Simulation summary

| Compound | Symmetry | Case | Functional | Remark | Result |
|---|---|---|---|---|---|
| gaseous SiH3(NHMe) | - | name: (methylamino)silane | G0W0@ωB97X-D3(BJ)//ωB97X-D3(BJ) | - | binding energy of occupied level 1 counted down from the HOMO, degenerate levels counted once 9.4 eV; binding energy of occupied level 2 counted down from the HOMO, degenerate levels counted once 12.5 eV; binding energy of occupied level 3 counted down from the HOMO, degenerate levels counted once 13.1 eV; binding energy of occupied level 4 counted down from the HOMO, degenerate levels counted once 14.6 eV; binding energy of occupied level 5 counted down from the HOMO, degenerate levels counted once 15.2 eV; binding energy of occupied level 6 counted down from the HOMO, degenerate levels counted once 16.3 eV |
| Co_Zr point defect in suspended monolayer 1T-ZrS₂ | - | - | HSE | such sites, shapes and spins missed their lab check | M_tot (spin only, q = +2) 1 μ_B; nearest-neighbour Co–S distance in charge state +2 2.27 Å; Bader charge of the Co atom in charge state +2 0.93 e; M_tot (spin only, q = +1) 2 μ_B; nearest-neighbour Co–S distance in charge state +1 2.22 Å; Bader charge of the Co atom in charge state +1 0.96 e |
| fluorinated (111) surface of cubic bixbyite In₂O₃, 3.4 F atoms/nm² | - | reaction In(OH)3* → In vacancy + In(OH)3(g) at a top In atom (originally bonded to 3 O and 3 F), surface area of 1.78 nm² per cell | r2SCAN+rVV10 | not checked against measurements | energy required for desorption of the etch product 6.93 eV |
| amorphous oxide of In and Ga in the atomic ratio 3:1 | - | In atom (bonded to 6 O at 2.14 to 2.32 Å), quenched, defect-free, sample ID 6 | HSE06 on r2SCAN geometries | such values missed their lab check, which had only other elements; a learned potential made the glass | QCC C_Q for In-115 133 MHz |
| amorphous In-Ga-Zn oxide (In:Ga:Zn = 5:1:6) | - | In atom (neighbours O at 2.07, 2.15, 2.19, 2.19, 2.20 and 2.48 Å; nearest metal Zn at 2.91 Å; 5.59 Å from the defect) at an O vacancy with one H 2.7 Å away (charge 0; as H on metal; the missing O was bonded to 2 In and 2 Zn; the metals nearest to the vacant site are In at 2.0 Å, Zn at 2.0 Å, In at 2.2 Å, Zn at 2.7 Å and Ga at 3.6 Å) | LAK on r2SCAN geometries | not checked against measurements; a learned potential made the glass; the isotropic part lacks core polarization; this form is never the stable one in HSE06 | isotropic ¹¹⁵In HFCC 41.3 MHz; principal value of A(¹¹⁵In) with the smallest magnitude 38.0 MHz; ¹¹⁵In A-tensor principal value (middle by absolute value) 38.3 MHz; ¹¹⁵In HFCC (largest-magnitude principal component) 47.7 MHz |
| vacancy-compensated N-doped ZrO₂ in the antipolar Pbca phase (anion sites 3.12% N, O sites 1.56% vacant) | - | epitaxially matched to polar-phase (001) at 0% in-plane biaxial strain, oriented to minimize its own energy, Zr₃₂O₆₁N₂ cell | r2SCAN+rVV10 | - | cell volume per cation 33.96 Å³; σ_in-plane, mean (+ tensile, − compressive) 1.5 GPa |
| loss of one H atom from adsorbed HCHO to the Mo(110) surface, leaving HCO* and H*, at an oxygen precoverage of 10.7 atoms per nm² | - | in-plane cell area 1.12 nm² | harmonic transition-state theory on RPBE//rev-vdW-DF2 | the layer has a lower arrangement that the search missed; any barrier to entering the layer is left out | log10(reaction probability per collision from the gas) at 300 °C, site blocking by the layer ignored -1.8 |
| hydroxylated (101) face of α-cristobalite SiO₂ with 4.9 OH nm⁻² present as single silanols | - | band of the antisymmetric C-H stretch of CH3 bonded to N (the higher in wavenumber of 2 such; 9 modes per cell) at the reacting site after the step Zn-O-H* + Hf(NMe2)4 → Zn-O-Hf(NMe2)3* + HNMe2 (earlier: ZnMe2 binds at O-H and loses Me as CH4, then H2O replaces the grafted group's Me with OH, releasing CH4), in-plane cell area of 1.6 nm² | GGA-PBEsol | such values missed their lab check in r2SCAN+rVV10; the product may have lower forms | harmonic band position averaged over modes with intensities as weights 2961 cm⁻¹ |
| Ge(001)-(2×1):H surface, apart from the reacting sites | - | reaction SiH2CH3* + H* → SiH2* + CH4(g) (elimination from an adsorbed fragment; the group's CH3 leaves with the other site's H) at neighbouring atoms of two dimers in one row (Ge-SiH2CH3 and Ge-H), A = 2.56 nm² per surface cell | r2SCAN+rVV10 | - | ZPE correction to E_a -0.07 eV |
| a-HfO₂ on a-In₃GaZn₂O₈ | - | Hf atom (bonded to 6 O at 1.94 to 2.68 Å; 3.2 Å from the defect's centre; 4.7 Å into the amorphous HfO2 from the interface) at an O vacancy (charge 0; 5.5 Å into the amorphous HfO2 from the interface) in a stack | HSE | one small model of the interface | IAO partial charge on Hf in the ground state 1.49 e |
| clean GaSb(110) surface | - | reaction Zn(CH3)2(g) → ZnCH3* + CH3* (dissociative adsorption; ZnCH3 goes to the Sb atom and CH3 to the Ga atom) at two bonded surface atoms (bare Ga and bare Sb), A = 1.58 nm² per surface cell | ωB97M-V//r2SCAN+rVV10 | r2SCAN+rVV10 missed its lab check on barriers | forward reaction barrier from the adsorbed state 0.37 eV; saddle-point energy relative to the separated reactants -0.40 eV; energy barrier of the reverse step 0.90 eV; overall activation energy, largest rise from any state to a later one 0.37 eV |
| amorphous oxide of Ga and Zn in the atomic ratio 1:1 | - | O atom (bonded to 1 Ga and 3 Zn at 1.90 to 1.98 Å), quenched, defect-free, sample ID 6 | r²SCAN | such values missed their lab check; a learned potential made the glass | electric quadrupole coupling constant C_Q of the O-17 nucleus 2.72 MHz; η (EFG) 0.53 |
| 4H-SiC | P63mc | vanadium (V, which isn't a vacancy) on Si's site next to a vacancy of Si, on the hexagonal site of Si and the quasi-cubic site of Si, net spin 1 μB at charge 0 and 2 μB at charge -1 | HSE | the same atoms are lower as another defect; the spin is unsure; may be a broken-symmetry spin state | mass-weighted displacement ΔQ between charge states 0 and -1 0.72 amu^½ Å; maximum atomic displacement between charge states 0 and -1 0.07 Å |
| NiSi₂ | Fm-3m | iridium diffusion via vacancies, from substitutional Ir on the Si sublattice plus an Si vacancy, the most stable pair having Ir on an Ni site | r²SCAN | not checked against measurements; may not be converged with the cell's size; the host rearranges differently round the pair and the lone vacancy | vacancy–solute binding energy, positive for attraction -0.08 eV |
| hydroxylated m-HfO₂(-111) (2.3 terminal OH and 2.3 μ-OH per nm²) | - | band of the O-H stretch of hydrogen-bonded OH bonded to two Hf (2 modes per cell) at the reacting site before the step O-H* + MoOCl4 → O-MoOCl3* + HCl, in-plane cell area of 1.3 nm² | r2SCAN+rVV10 | such values missed their lab check in r2SCAN+rVV10; other bonds also changed, which the equation doesn't show | harmonic band position averaged over modes with intensities as weights 3110 cm⁻¹; ν̃_harm with H replaced by ²H 2269 cm⁻¹ |
| SiH3Cl adsorbed on Si-terminated Mo3Si(110) precovered with 5.9 I per nm² | - | 1.35 nm² cell | optB88-vdW//rev-vdW-DF2 | the same calculation in rev-vdW-DF2 missed its lab check on clean surfaces; it binds differently on the clean surface | coverage-induced change in adsorption energy from the clean surface (positive if weaker) 1.13 eV |